Computed values

Compound  Space group  Case  Method  Phonon frequency at 50% of cumulative κ_lat (grain size 100 nm) [cm-1]  Phonon frequency at 90% of cumulative κ_lat (grain size 100 nm) [cm-1]
AlCr5Se8  F-43m  at T = 600 K  r2SCAN  54  120
NiCoFeF6  P4_2nm  at T = 300 K  r²SCAN+U  95  215
La3MnGa5O14  P321  at T = 300 K  r²SCAN+U  66  301
BiCoSeO6  P-31c  at 300 K  r²SCAN+U  121  361
KTb2CuS4  Cmcm  at T = 600 K  r2SCAN  52  99
AgZn2GaS4  I-42m  at T = 600 K  r2SCAN  46  130
BaSrMnS3  Pnma  at 300 K  r²SCAN+rVV10  56  131
AgCoPO4  P-1  at T = 300 K  r²SCAN+U  90  287
K2PdAs2  Cmcm  at 300 K  r²SCAN+rVV10  33  98
ReTeS  F-43m  at 600 K  r2SCAN  57  112
GaSiTe3  P-31m  at T = 300 K  r²SCAN+rVV10  36  86
RhRuF6  R-3  at T = 600 K  r2SCAN  89  189